First-principles data

We ran r²SCAN on a-SiAlOxNy (Si:Al = 69:31, O:N = 88:12) (remark: a learned potential made the glass) and found that its computed E_gap (incl. tail states) is 3.98 eV. We ran a learned potential on amorphous Si oxide and found that its dens. is 2.175 g/cm^3, its atomic density is 65.40 atoms/nm³ and its average coordination number of the cations is 4.001. We ran r²SCAN on amorphous Sn33In29Ge25Si13 oxide (remark: a learned potential made the glass) and found that its static dielectric constant is 11.6. We ran r²SCAN on Fe0.71Hf0.11Ni0.11Co0.07 amorphous alloy (remark: a learned potential made the glass) and found that its dens. is 9.073 g/cm^3, its average atomic coordination is 12.6, its mean bond distance is 2.631 Å and its ΔE_f is 0.0268 eV/atom. When a-Si0.62Al0.33Ti0.05O1.835 is calculated with r²SCAN (remark: a learned potential made the glass), the formation energy E_f is -2.963 eV/atom. We ran r²SCAN on amorphous Ge22Te52Se26 (remark: a learned potential made the glass) and found that its static dielectric constant is 17.9. We ran r2SCAN+rVV10 on a-C-Si (20 at.% Si, balance C, 2.599 g/cc) (remark: a learned potential made the glass) and found that its modulus of elasticity is 282 GPa, its average atomic coordination is 3.48, its mean bond distance is 1.674 Å, its ΔE_f is 0.553 eV/atom and its pressure is 0.69 GPa. We ran r²SCAN on amorphous La58Ti8Te34 oxide (remark: a learned potential made the glass) and found that its static dielectric constant is 19.6. We ran r2SCAN+rVV10 on a-Ta0.64Si0.23Hf0.13O2.32 (remark: a learned potential made the glass) and found that its dens. is 6.652 g/cm^3, its modulus of elasticity is 79.1 GPa, its average coordination number of the cations is 5.29, its mean bond distance is 1.915 Å and its ΔE_f is -3.07 eV/atom. When a-Ge0.14Te0.11Se0.69S0.06 is calculated with r2SCAN+rVV10 (remark: a learned potential made the glass), the dens. is 4.296 g/cm^3, the modulus of elasticity is 13.8 GPa, the average atomic coordination is 2.30, the mean bond distance is 2.400 Å and the ΔE_f is -0.0351 eV/atom. When a-Si0.57B0.3Ca0.13O1.72 is calculated with r2SCAN with HSE06's shift (remark: a learned potential made the glass), the computed Tauc gap energy E_T is 7.10 eV and the n at 633 nm is 1.498. When amorphous In41Si24Ga22Sn13 oxide is calculated with r²SCAN (remark: a learned potential made the glass), the static dielectric constant is 11.1. When a-Hf0.37Al0.33Si0.3O1.835 is calculated with r2SCAN+rVV10 (remark: a learned potential made the glass), the dens. is 5.262 g/cm^3, the modulus of elasticity is 103 GPa, the average coordination number of the cations is 4.93, the mean bond distance is 1.896 Å and the ΔE_f is -3.29 eV/atom. We ran r²SCAN on a-SiMgOxNy (Si:Mg = 83:17, O:N = 50:50) (remark: a learned potential made the glass) and found that its static dielectric constant is 7.05. We ran r2SCAN+rVV10 on amorphous As26In17Se57 (remark: a learned potential made the glass) and found that its dens. is 4.969 g/cm^3, its modulus of elasticity is 22.8 GPa, its average atomic coordination is 3.06, its mean bond distance is 2.589 Å and its ΔE_f is -0.256 eV/atom. When a-Al0.67B0.33O1.5 is calculated with r²SCAN (remark: a learned potential made the glass), the static dielectric constant is 7.07. When a-AlBOxNy (Al:B = 65:35, O:N = 58:42) is calculated with r2SCAN with HSE06's shift (remark: a learned potential made the glass), the computed Tauc gap energy E_T is 5.05 eV and the n at 633 nm is 1.797. When a-Zr0.35Mg0.26La0.24Hf0.15O1.62 is calculated with r2SCAN+rVV10 (remark: a learned potential made the glass), the dens. is 5.882 g/cm^3, the modulus of elasticity is 115 GPa, the average coordination number of the cations is 6.03, the mean bond distance is 2.198 Å and the ΔE_f is -3.54 eV/atom. We ran r²SCAN on a-Ta0.58Al0.31Ti0.11O2.135 (remark: a learned potential made the glass) and found that its static dielectric constant is 14.7. When a-Al0.5Ta0.21La0.2Si0.09O1.755 is calculated with r²SCAN (remark: a learned potential made the glass), the formation energy E_f is -3.212 eV/atom. We ran r2SCAN+rVV10 on a-Ba0.34Ti0.07Te0.59O1.66 (remark: a learned potential made the glass) and found that its dens. is 5.188 g/cm^3, its modulus of elasticity is 33.5 GPa, its average coordination number of the cations is 5.22, its mean bond distance is 2.372 Å and its ΔE_f is -1.93 eV/atom. When a-Zr0.59Y0.21Ti0.2O1.895 is calculated with r2SCAN with HSE06's shift (remark: a learned potential made the glass), the computed Tauc gap energy E_T is 4.45 eV and the n at 633 nm is 2.189. When a-Si0.6Al0.25La0.15O1.8 is calculated with r²SCAN (remark: a learned potential made the glass), the formation energy E_f is -3.091 eV/atom. When Co0.61B0.2P0.19 amorphous alloy is calculated with r²SCAN (remark: a learned potential made the glass), the dens. is 7.461 g/cm^3, the average atomic coordination is 10.9, the mean bond distance is 2.351 Å and the ΔE_f is -0.146 eV/atom.